Calculated properties

## MgSnB2O6 (space group R-3, no. 148), holmium-for-magnesium substitution, under the most favorable growth conditions for the defect
r2SCAN with HSE06 band edges results
E_f(q = +1, E_F = E_VBM): -2.70 eV
E_f(q = -1, E_F = E_VBM): 7.68 eV